(La, Nb) co-doped monoclinic ZrO2 (P21/c) with 6.25% La and 6.25% Nb on the cation sites, clamped to the polar phase's (001) plane at -2% biaxial strain, in its own lowest orientation, one quasi-random Zr28La2Nb2O64 cell
functional: r²SCAN+rVV10
remark: not checked against measurements
shortest lattice parameter of the pseudocubic cell: 4.995 Å
intermediate axis length of the pseudocubic unit cell: 5.187 Å
length of the longest pseudocubic cell edge: 5.456 Å

the reaction CH3NH* → CH2NH* + H* on Mo(111)
functional: RPBE//rev-vdW-DF2
remark: not checked against measurements
reaction energy at infinite separation of the adsorbed species: -0.06 eV

step AlH2(ad) + [Ni(tmeda)Cl2](ad) → AlH2Cl(ad) + [Ni(tmeda)Cl](ad) at the Al/Ni-terminated (110) face of NiAl, tmeda: tetramethylethylenediamine
functional: harmonic transition-state theory on optB88-vdW//rev-vdW-DF2
remark: the same calculation in rev-vdW-DF2 missed its lab check on barriers; the saddle is only one stage's, and another may be higher; DFT didn't follow the whole path
base-10 logarithm of the per-site forward rate constant in s⁻¹ at 200 °C and unit coverages: 11.5
base-10 logarithm of the per-site forward rate constant in s⁻¹ at 300 °C and unit coverages: 11.6
base-10 logarithm of the per-site forward rate constant in s⁻¹ at 400 °C and unit coverages: 11.7
300 °C reverse rate constant per site at unit coverages, log10(k/s⁻¹): 0.2

W (Im-3m), free-standing 3.02 nm thick (111) film, 33 atomic layers, 300 K, current along [10-1]
functional: r²SCAN
remark: not checked against measurements
ballistic conductance per unit width: 16.1 G₀/nm
area-normalized ballistic conductance: 0.413 ×10¹⁵ S/m²
bulk-normalized ballistic conductance per area: 0.522
fraction of bulk conductivity at the same constant scattering time: 0.273

β-ZrF4(100) plus one ZrF4 formula unit, reaction Zr* + 4 F* + Hhfac(g) → ZrF3(hfac)(g) + HF(g) at the added Zr atom (originally bonded to 6 F), 1.54 nm² cell
functional: RPBE//r²SCAN+rVV10
remark: r2SCAN+rVV10 missed its lab check on which materials etch
net reaction energy per atom removed: 0.03 eV

alpha-Al2O3 (R-3c), W on Al's site, neutral, 3 unpaired electrons, averaged over directions
functional: r²SCAN + T-matrix and Boltzmann transport
remark: this method missed its lab check; leaves out scattering by the defect's spin or reorientation; may not be converged in the phonon mesh
lattice thermal conductivity at 300 K for a defect concentration of 1 × 10¹⁷ cm⁻³: 39.5 W m⁻¹ K⁻¹
phonon heat conductivity for 1 × 10¹⁸ defects per cubic centimetre at 300 K: 39.1 W m⁻¹ K⁻¹
lattice thermal conductivity κl (300 K, 1e19 defects/cm³): 36.2 W m⁻¹ K⁻¹
lattice thermal conductivity κL (300 K, 1e20 defects/cm³): 25.7 W m⁻¹ K⁻¹
300 K lattice thermal conductivity at a defect density of 1E21 cm-3: 10.9 W m⁻¹ K⁻¹

the reaction SiClOCH(CH2N(CH3)2)(CH3)* → SiOCH(CH2N(CH3)2)(CH3)* + Cl* on Ni-terminated δ-Ni2Si(100) (axes b < a < c)
functional: RPBE//rev-vdW-DF2
remark: not checked against measurements
reaction energy at infinite separation of the adsorbed species: -0.02 eV

As_In in free-standing monolayer InSe
functional: HSE
remark: such sites, shapes and spins missed their lab check
net magnetic moment from spin at q = +2: 0.0 μ_B
distance from As to the nearest Se atom, charge state q = +2: 2.40 Å
QB(As) at q = +2: 0.41 e
net magnetic moment from spin at q = +1: 1 μ_B
distance from As to the nearest Se atom, charge state q = +1: 2.44 Å
QB(As) at q = +1: 0.34 e

self-trapped holes (a peroxide at charge +2) in amorphous In-Ga oxide (In:Ga = 2:1), on atoms within a few Å of an O site at the top of the valence band, originally bonded to Ga at 1.94 Å, In at 2.14 Å, In at 2.14 Å
functional: DD-PBE0
remark: a learned potential made the glass; not checked against measurements, and a related check on crystals missed; one site in one model
charge-state transition level (0/2+) under the CBM: 1.57 eV
charge-state transition level (0/2+) referenced to the VBM: 1.64 eV

tetragonal polymorph of Hf0.5Zr0.5O2 (P42/nmc) with tin replacing 18.8% of the host cations, stress-free, one quasi-random Hf13Zr13Sn6O64 cell
functional: HSE
remark: not checked against measurements; the tetragonal cell is distorted, and is tetragonal only on average
calculated band-gap energy (counting any defect levels): 5.53 eV

interstitial O in amorphous In-Ga-Zn oxide (In:Ga:Zn = 2:1:2), at a site where it rests at charge 0 as a peroxide ion, with O bonded to Ga at 1.88 Å, Zn at 2.01 Å, and O bonded to In at 2.12 Å, Zn at 2.16 Å, In at 2.50 Å, Fermi level at the conduction band minimum, against ½O2
functional: r²SCAN
remark: a learned potential made the glass; not checked against measurements, and a related check on crystals missed; one site in one model
E_f (q = 0): 0.85 eV
E_f (q = -2): -0.57 eV

half-reaction [AuCl(OH)(H2O)2]⁺(aq) + 2 e⁻ → [AuCl(OH)]⁻(aq) + 2 H2O
functional: r²SCAN-D4/SMD//B3LYP-D4 with no outer waters and a literature proton hydration energy
remark: the same calculation in ωB97M-V/SMD missed its lab check; the method's mean absolute error on like measurements is 0.26 V
E⁰ vs. standard hydrogen electrode: 1.18 V

the gas-phase reaction HCl + cyclo[OSiH2OSiH2] → HOSiH2OSiH2Cl, second reactant: a molecular model of a siloxane ring of two Si; surface modeled: silica
functional: transition-state theory with Eckart tunneling on ωB97M-V//ωB97X-D3(BJ)
remark: not checked against measurements; part of the path wasn't followed, so the barrier may be higher
base-10 logarithm of the limiting high-pressure rate constant k∞ in cm³ molecule⁻¹ s⁻¹ at 100 °C: -18.2
base-10 logarithm of the limiting high-pressure rate constant k∞ in cm³ molecule⁻¹ s⁻¹ at 200 °C: -17.0
base-10 logarithm of the limiting high-pressure rate constant k∞ in cm³ molecule⁻¹ s⁻¹ at 300 °C: -16.2
base-10 logarithm of the limiting high-pressure rate constant k∞ in cm³ molecule⁻¹ s⁻¹ at 400 °C: -15.6

monolayer MoS2, with one top S in 16 missing, etch step CHF3(g) → CHF2 (on 1 S) + F (on 2 Mo) (CHF3 breaking its C-F bond), 1.40 nm² cell
functional: r²SCAN+rVV10
remark: not checked against measurements
reaction barrier with respect to the adsorbed reactant: 1.54 eV
transition-state energy vs. reactants at infinite separation: 1.30 eV
barrier for the reverse step, starting from an intermediate: 0.57 eV
maximum energy climb along the reaction path, from any state to a later one: 1.54 eV

free-standing rutile (P42/mnm) TiO2(100) slab with 6 cation layers, 2×2 cell, with 3 NH3 taken up on each face per 54 Å² cell
functional: r²SCAN+rVV10
remark: not checked against measurements
average cation Bader charge in cation layer 1 from the surface (averaged over both surfaces): 2.30 e
average cation Bader charge in cation layer 2 from the surface (averaged over both surfaces): 2.36 e
average cation Bader charge in cation layer 3 from the surface (averaged over both surfaces): 2.36 e

F on O's site in amorphous In-Ga-Zn oxide (In:Ga:Zn = 1:3:2), at an O site originally bonded to Ga at 1.89 Å, Zn at 1.99 Å, Zn at 1.99 Å, Zn at 2.00 Å, Fermi level at the conduction band minimum, against ½F2 and ½O2
functional: HISS
remark: a learned potential made the glass; not checked against measurements; one site in one model
E_f (q = +1): -0.18 eV

the reaction CCC* → C2* + C* on Ru(10-15)
functional: harmonic transition-state theory on rev-vdW-DF2
remark: this method missed its lab check on barriers
log10 of the forward rate coefficient in s⁻¹ at 200 °C: 3.4
log10 of the forward rate coefficient in s⁻¹ at 300 °C: 5.1
log10 of the forward rate coefficient in s⁻¹ at 400 °C: 6.3
300 °C reverse rate constant per site at unit coverages, log10(k/s⁻¹): -3.4

α-AlF3(01-12) with one extra AlF3 formula unit, reaction Al(acac)* + 2 F* → AlF2(acac)(g) at the added Al atom (originally bonded to 5 F), 1.92 nm² cell
functional: rev-vdW-DF2//r²SCAN+rVV10
remark: not checked against measurements; a state may be metastable
E_des of the etch product: 2.44 eV

ionizing electron–C2F5COF collision producing CF2CFO + CF3⁺ + 2e in the gas phase, parent molecule: pentafluoropropionyl fluoride
functional: ωB97M-V//ωB97X-D3(BJ)
thermodynamic threshold energy at 0 K: 12.52 eV

3C-silicon carbide (F-43m), point defect C_i, in its lowest form at each charge
functional: r²SCAN
remark: not checked against measurements
trace of the relaxation volume tensor for q = +1, EF at the VBM: 12.1 Å^3
relaxation volume (charge state +1, electron reservoir at the CBM): 11.6 Å^3
(dE_f/dε_∥)_min over orientations, (001) biaxial strain, tension positive, q = +1, EF = E_VBM: -372 meV/%
largest (most positive) strain derivative of the formation energy among defect orientations, (001) biaxial tension, charge state +1, Fermi level at the valence band maximum: -110 meV/%
lowest slope of formation energy vs. tensile strain among defect orientations, uniaxial stress along [110], charge +1, Fermi level at the valence band maximum: -197 meV/%
maximum strain derivative of the defect formation energy over orientations, uniaxial tension along [110], charge state +1, Fermi level at the VBM: -59 meV/%

Mg–Br pair (neutral atoms, isolated), lowest electronic state found, spin-unrestricted
functional: scalar-relativistic r²SCAN
expectation value of the S² operator with the atoms 1.2 Å apart: 0.75
expectation value of the S² operator with the atoms 1.3 Å apart: 0.75
expectation value of the S² operator with the atoms 1.4 Å apart: 0.75
expectation value of the S² operator with the atoms 1.5 Å apart: 0.75
expectation value of the S² operator with the atoms 1.6 Å apart: 0.75
expectation value of the S² operator with the atoms 1.8 Å apart: 0.75

AsH3 on NH2/NH-covered amorphous Si3N4 (4.3 and 4.3 per nm², respectively), coverage 0.86 per nm², intact
functional: r²SCAN+rVV10
remark: one small patch, and a learned potential made the glass; the surface is metastable, as it has a lower form
closest nonbonded contact between adsorbate As and surface N: 3.07 Å
largest change in As–H bond distance upon adsorption: 0.019 Å

the aqueous cleavage of the Si-H bond of SiH3-H by HF, 3 further explicit waters, etchant at 1 mol/L, associative path
functional: DLPNO-CCSD(T)/CBS//B3LYP-D4 plus ωB97M-V/SMD solvation
remark: this method missed its lab check; the change with temperature is unreliable
base-10 logarithm of the per-bond Eyring rate in s⁻¹ at 80 °C and an etchant concentration of 1 mol L⁻¹: -2.6

IGZO (InGaZnO4) (P2/m), Ga_Zn-N_O pair, Ga and Zn ordered in rows, charge 0, on the O site with 2 Ga at 1.89 to 1.90 Å and 2 Zn at 1.99 to 2.34 Å, atom: N with 3 Ga at 1.89 to 2.00 Å and 1 Zn at 1.96 Å, part of the defect
functional: PBEsol ΔSCF on r²SCAN geometries
remark: such values missed their lab check
N 1s BE shift referenced to the nitrogen-on-oxygen defect with charge -1: 0.87 eV